First-principles data

SnMoO3 (tin molybdenum oxide) (space group R3m) by r2SCAN+rVV10 -> net magnetization 0.3 μB per atom
TmScS3 (space group Pnma) by r²SCAN (remark: 4f moments left out) -> net magnetization 0.0 μB per atom
ZrSiSe4 (space group Cmcm) by r2SCAN+rVV10 -> net magnetization 0.0 μB per atom
SrZn2AsP (space group I4mm) by r²SCAN -> net magnetization 0.0 μB per atom